Calculations on BiPbP₁₂ (space group No. 2) with PBEsol (remark: doubtful: the cell and its end members may not have kept one structure) yield an energy of mixing ΔE_mix (reference states: BiP₆ and PbP₆, both in space group C2/m) of 1.105 meV/atom.